| Crystal | Space group | Method | Mean atomic volume [Å3/atom] |
|---|---|---|---|
| BCHf<sub>2</sub> | P4/nmm, #129 | r2SCAN meta-GGA | 13.2 |